K<sub>5</sub>Na<sub>3</sub>Nb<sub>3</sub>O<sub>24</sub>Ta<sub>5</sub> (P1, #1); DFT-HSE06; calculated band gap: 3.59 eV
potassium pentafluorotellurate(IV) (Pbcm, #57); r2SCAN+rVV10; modulus of rigidity: 11 GPa; modulus of elasticity: 28 GPa